First-principles data

formula	space group	case	theory	remark	result
Mn2FeB2	P4/mbm	S substituting for B, 25% S	PBEsol+DMFT	-	maximum PM-phase persistent d-shell moment 2.243 Bohr magnetons; max. d-shell μ_inst 2.807 Bohr magnetons
Np2Ni2In (100) surface	P4/mbm	slab thickness = 7.0 Å	r2SCAN meta-GGA	not the ground state	total magnetic moment per atom 1.6 μB/atom
PtSeTe	P3m1	neutral Te-on-Pt antisite (site 5 of 5), 45-atom cell, from the pure elements	r2SCAN+D3(BJ)	-	defect formation energy 1.8 eV
neptunium disilicide	C2/c	neutral Si self-interstitial, 24-atom supercell, Si-rich conditions	HSE06 hybrid DFT	doubtful: it includes the strain energy of another functional's geometry	defect formation energy 3.1 eV
L12 AuCu3	Pm-3m	Sb substituting for Cu, 1 in 24	r2SCAN meta-GGA	-	D(E) averaged from about 0.4 eV below to about 0.4 eV above EF 0.278 states/eV per atom
Na2GeSe3	P21/c	S substitutional on Se (site 2 of 3), 1 out of 12	PET-OMat-S (machine-learned potential)	-	substitutional energy -0.1 eV
Ba2AsH	P4/nmm	-	r2SCAN meta-GGA	-	average electron effective mass 0.30 m_0
Bi2Sb3GaTe9	Cm	freestanding sheet, 1L	HSE06+D3(BJ)	-	calculated band-gap energy 0.7 eV
Fe3Co5Pt	Imm2	-	GGA-PBEsol	-	mean bond length at the Fe site for 12-fold coordination 2.519 angstrom
lithium aluminum diselenide (110) surface	I-42d	slab thickness = 6.2 Å	r2SCAN meta-GGA	-	surface energy γ 0.6 J m⁻²
Sr3Nb4O12	Im-3	Hf substitutional on Nb, 1 out of 8	optB88-vdW	-	D(E) averaged from about 0.4 eV below to about 0.4 eV above EF 0.167 states/eV per atom
Sn4PtS10	P-3m1	Sb substituting for S (site 3 of 5), 1 in 30	MS-PBEl	doubtful: it includes the strain energy of another functional's geometry	substitutional energy 2.0 eV
Hf2Zr2Ti3N7	R3m	-	rev-vdW-DF2	-	D(E) averaged from about 0.4 eV below to about 0.4 eV above EF 0.373 states/eV per atom
MgCu2SiS4 (100) surface	I-42m	slab thickness = 10.8 Å	r2SCAN meta-GGA	-	EA 4.4 eV
LaZnNiGe2 (100) surface	I-4m2	slab thickness = 4.1 Å	r2SCAN meta-GGA	-	surface energy γ 1.2 J m⁻²
PtAu2Zn	P4mm	-	BEEF-vdW	-	D(E) averaged from about 0.4 eV below to about 0.4 eV above EF 0.310 states/eV per atom